Simulation summary

When an F atom (bonded to C; one of 2 alike) of intact adsorbed CHF3 on bare monoclinic HfO2(-111) (coverage 0.76 per nm²) is calculated with HSE06 ΔSCF on r2SCAN+rVV10 geometries (remark: not checked against measurements), the core-level F 1s binding-energy shift (relative to F bonded to C in gaseous CHF3) is -0.37 eV. We ran HSE06 ΔSCF on r2SCAN+rVV10 geometries on an F atom (bonded to Ta; accepting an H bond from O; one of 5 alike) of intact adsorbed TaF5 on hydroxyl-covered (0001) face of alpha-Al2O3 bearing 15.3 bridged OH groups per square nanometre (coverage 0.73 per nm²) (remark: not checked against measurements; a bond of the surface opens) and found that its core-level F 1s binding-energy shift (relative to F bonded to Ta in gaseous TaF5, a mean over 5 such atoms) is -2.93 eV. We ran r2SCAN ΔSCF on r2SCAN+rVV10 geometries on an F atom (bonded to 2 Zr of the surface) of the adsorbed product of the step WF5* → WF4* + F* (earlier: WF6 dissociates at its bond to F) on bare, unpassivated (-111) surface of the monoclinic polymorph of ZrO2 (coverage 0.75 per nm²) (remark: not checked against measurements; the product may have lower forms) and found that its core-level F 1s binding-energy shift (relative to F bonded to W in gaseous WF6) is -3.34 eV, its initial-state part of the F 1s shift (relative to F bonded to W in gaseous WF6) is -1.98 eV and its final-state (screening) part of the F 1s shift (relative to F bonded to W in gaseous WF6) is -1.36 eV.